1. Mg2HgZnS4 [R3m], R3m order with 10% unlike pairs: r²SCAN calculated band gap 0.96 eV
2. MnCr2Co5 [No. 65]: WC (remark: doubtful: it includes the strain energy of another functional's geometry) formation enthalpy 0.00 eV atom⁻¹